Simulation summary

(101̄4) HfZrC₂ surface (R3̄m) | DFT-r2SCAN | surface energy 1.78 J m⁻²
SrYbHf₂O₆ (Pmn2₁) | DFT-HSE06 | calculated band gap Eg 2.25 eV
Y₆BeI₁₂ (P1̄) | HSE06+D3 (remark: relaxed again to a volume 10% smaller than its try's, with a line 94% as strong at 469 cm⁻¹) | ν (strongest IR line, HSE06) 497 cm-1
Cs2HgCdZnSnSb4 (C222) | DFT-HSE06 | calculated minimum direct band gap 0.54 eV | calculated E_gap with SO coupling 0.40 eV | ρ_calc 5.30 g/cc | E_compound − E_competing phases 59 meV/atom
ScNbO₄ (I4₁md), wavelength: 193 | DFT-HSE06 | 193 nm refractive index calculated with the HSE06 hybrid functional 2.39 | birefringence Δn (λ = 193 nm, HSE06 bands) 0.447
(101̄2) BaPr₂Se₃ surface (P3̄m1) | r2SCAN+rVV10 | surface energy 0.61 J m⁻²
V₂TcC (R3̄m) | DFT-r2SCAN | ρ_calc 7.66 g/cc | E_compound − E_competing phases 126 meV/atom | cohesive energy per atom 6.22 eV/atom | DOS at EF 0.65 per eV per atom
MgRuSn₄ (I4/mcm) | DFT-r2SCAN | intermediate principal plasma energy normalized to the largest 0.45 | total solar absorptance of a smooth, flat surface 42 % | luminous transmittance in daylight (10 nm film) 15 % | localized surface plasmon resonance quality factor −ε1/ε2 at 633 nm 0.00 | reflectance at 633 nm 60 % | reflectivity difference ΔR between polarisations at λ = 633 nm 13 points